{"compound": "Mo1 S6 Ta1 W1", "system": "v_S⁰ (next to 1 Mo and 2 Ta) in a sheet, 27-atom cell, μ_i = μ_i(pure element)", "method": "MACE-MPA-0 (machine-learned potential)", "ΔE_f [eV]": 2.43}
{"compound": "Ba1 O3 Te1", "space_group": "P2₁/m, no. 11", "system": "(001) facet, slab thickness = 20.3 Å", "method": "SCAN", "remark": "doubtful: it includes the strain energy of another functional's geometry", "surface energy per unit area [J/m2]": 0.22}
{"compound": "Sn3ZnO4", "space_group": "Amm2", "system": "sheet, 2 layers", "method": "PBE+D3", "theoretical smallest direct gap [eV]": 1.804}
{"compound": "MoO2-type TcO₂", "measured": "formation enthalpy -103.5 kcal/mol (298 K)", "method": "revPBE", "ΔH_f [eV per atom]": -1.35}
{"compound": "Cs1 I1", "system": "slab cut parallel to the (001) plane, t ≈ 8 Å, outermost Cs atoms replaced with Tl", "method": "HSE03", "theoretical energy gap [eV]": 3.68}
{"compound": "Mo1 N1", "space_group": "P6₃/mmc, no. 194", "system": "W_Mo (site 1 of 2), 1 out of 16", "method": "LDA", "density of states within about 0.4 eV of the Fermi energy [states/eV per atom]": 0.416}
{"compound": "La1 Mn2 Si2", "space_group": "I4/mmm, no. 139", "system": "(101) facet, slab thickness = 11.3 Å", "method": "PBE", "average nearest-neighbor distance [Å]": 2.503, "z_max − z_min of the slab's atomic positions [Å]": 10.19, "minimum interatomic distance [Å]": 2.322}
{"compound": "Nb1 S2 Se2 W1", "space_group": "P6̄m2, no. 187", "system": "N_Se, N doping level: 25%", "method": "r2SCAN+rVV10", "density of states within about 0.4 eV of the Fermi energy [states/eV per atom]": 0.231}
{"compound": "Ag3 Ga2 Li3", "space_group": "P6̄m2, no. 187", "system": "Cd_Ag, 1 out of 9", "method": "PBEsol", "density of states within about 0.4 eV of the Fermi energy [states/eV per atom]": 0.340}
{"compound": "ordered In₀.₅Ga₀.₅S", "space_group": "R3m, no. 160", "method": "vdW-DF", "second-order elastic constant C13 [GPa]": 7.99, "second-order elastic constant C33 [GPa]": 23.16, "second-order elastic constant C44 [GPa]": 5.52, "Poisson's ratio (Hill)": 0.262}
{"compound": "ordered Ga₀.₅Al₀.₅P", "space_group": "R3m, no. 160", "system": "(112̄0) facet, slab thickness = 7.7 Å", "method": "PBE", "electron affinity (EA) [eV]": 4.37}
{"compound": "wurtzite MgO", "space_group": "P63mc", "system": "(11-20) surface, 9.9 Å film", "measured": "MgO (Fm-3m): ionisation energy 9.1 eV (UPS)", "method": "HSE06@PBE", "ionization energy [eV]": 7.00}
{"compound": "SnCSi6", "space_group": "Pm", "method": "GFN1-xTB (tight binding)", "mean atomic volume [Å^3/atom]": 19.5}
{"compound": "Br1 Cl1 Ti1", "space_group": "P4/nmm, no. 129", "system": "Ti_Br⁰, 24-atom simulation cell", "method": "PBEsol", "remark": "doubtful", "total magnetic moment per cell [μ_B]": 15, "largest atomic spin magnetic moment [μ_B]": 1.991}
{"compound": "Fe1 Ni1", "space_group": "Cmmm, no. 65", "system": "Ru_Fe (site 1 of 2), 1 out of 18", "method": "MACE-MPA-0 (machine-learned potential)", "substitution energy [eV]": 0.37}
{"compound": "ordered SnS₁.₄Se₀.₆", "space_group": "Cm, no. 8", "system": "freestanding sheet, 2-layer", "method": "optB88-vdW", "remark": "doubtful", "electron affinity (EA) [eV]": 5.69}